Calculated properties

Sc10Ga3Sb3 in P-62m by r²SCAN => modulus of rigidity 58.3 GPa, Young's modulus 141 GPa, Poisson's ratio (μ) 0.21, ρ 4.85 g/cm³, bulk modulus −V(∂P/∂V) 78.7 GPa, universal anisotropy factor AU 0.06
Gd2CoAl4Ge2 in I4/mmm by r²SCAN => mean Gd Bader volume 18.7 Å3, mean Co Bader volume 31.9 Å3, mean Al Bader volume 9.4 Å3, mean Ge Bader volume 29.9 Å3
Zr6MnGe2 in P-62m by r²SCAN => width of the photon-energy range with hyperbolic dispersion 0.00 eV, mean ε2 over 800–2500 nm (interband only, no Drude term) 45
La2Ir3AuGe4 in P-4m2 by r²SCAN => La 5d electron count per atom (filled states) 2.2, normalized first moment of the occupied La 5d projected density of states about EF -2.78 eV, La 4f electron count per atom (filled states) 0.2, normalized first moment of the occupied La 4f projected density of states about EF -1.97 eV, Ir 5d electron count per atom (filled states) 8.1, normalized first moment of the occupied Ir 5d projected density of states about EF -2.77 eV
CaIn2Si2O8 in P21/c by r2SCAN with spin–orbit coupling => r²SCAN bandgap including SOC 3.49 eV
C14H16S4 in P-1 by r2SCAN+rVV10 => E_f 0.01 eV/atom
C12H10Cl2N2S2 in P21/c by r2SCAN+rVV10 => hole eff. mass (b direction) 2.2 m0, m* of holes at 9° from the normal to (100) 11 m0, effective mass of holes at 9° to the c-axis 44 m0
V6W5Al in Immm by r²SCAN => mean atoms-in-molecules (AIM) charge on V 0.70 e, mean atoms-in-molecules (AIM) charge on W -0.92 e, mean atoms-in-molecules (AIM) charge on Al 0.41 e
AcOsH5 in Cmcm by r2SCAN with spin–orbit coupling => valence-band spin-splitting energy 0.00 meV, spin-splitting parameter α of the valence band 0.00 eV Å, spin splitting of the conduction band 0.00 meV, CB spin-splitting coefficient α 0.00 eV Å
La4Mg3 in I4/mmm by r²SCAN => shortest Mg–Mg distance 3.10 Å, minimum La–Mg interatomic distance 3.50 Å
ordered NbTe1.5Se0.5 in P-6m2 by HSE06 => maximum absolute site-projected moment within Nb spheres 0.67 Bohr magnetons
ZnAlCrO4 in Imma by r2SCAN+U => hole eff. mass (b direction) 1.9 m0, hole effective mass along a 2.4 m0, mh* (∥ c) 45 m0
CoMnV4O12 in P1 by r2SCAN+U => E_above_hull 0.0 meV/atom, ρ 3.43 g/cm³
Ca3Ag2Zn in P4/mmm by r²SCAN => mean Ca Bader volume 15.2 Å3, mean Ag Bader volume 35.0 Å3, mean Zn Bader volume 33.1 Å3
ZrNi4In in F-43m by r²SCAN => log-log slope of magnetic moment versus volume 9.32, bulk modulus −V(∂P/∂V) 179 GPa
Ca3Al11 in Immm by r²SCAN => second-order elastic constant C44 34.8 GPa, second-order elastic constant C55 40.7 GPa, second-order elastic constant C66 36.8 GPa
C26H18Cl2N2Pd in P-1 by r2SCAN+rVV10 => effective mass of holes at 17° to the c-axis 1.4 m0, mh* (20° from b*) 3.2 m0, mh* (20° from a) 10 m0
PuNi2Si2 in I4/mmm by r²SCAN => product of resistivity and electron mean free path along the least favourable axis 15.8 ×10⁻¹⁶ Ω m²
CsNH2SO3 in Pnma by r²SCAN => electric field gradient Vzz at S 3.39 ×10²¹ V/m², ηQ(S) 0.05, abs(CQ) for S 5.68 MHz, highest-frequency S NQR line 2.84 MHz
YCoIn2 in Cmcm by r²SCAN => Y 4d PDOS at EF (states/eV/Y atom) 0.79, Co 3d PDOS at EF (states/eV/Co atom) 0.78, In 5s PDOS at EF (states/eV/In atom) 0.026, In 5p PDOS at EF (states/eV/In atom) 0.36
MgPd6Ga in Cmmm by r²SCAN => real part ε1 of the complex permittivity for 633 nm light -7.5, imaginary relative permittivity (2nk) at 633 nm 21
C6H8FNO2 in P41 by r2SCAN+rVV10 => mean C Bader volume 7.2 Å3, mean H Bader volume 5.7 Å3, mean O Bader volume 13.7 Å3, mean N Bader volume 14.9 Å3, mean F Bader volume 13.7 Å3
Hf2ZrB6 in P6/mmm by r²SCAN => abs(CQ) for Zr 18.4 MHz, highest-frequency Zr NQR line 5.51 MHz, electric field gradient Vzz at B -0.08 ×10²¹ V/m², ηQ(B) 0.80, abs(CQ) for B 0.083 MHz, highest-frequency B NQR line 0.046 MHz
Bi2MoO6 in Pbca by r²SCAN => E_above_hull 56 meV/atom, cohesive energy (E_coh) 4.72 eV/atom, ρ 8.41 g/cm³, SOC-corrected formation energy -1.582 eV/atom [measured: Bi2MoO6 (γ, koechlinite, Pca21): density 8.26 g/cm³ (pycnometry)]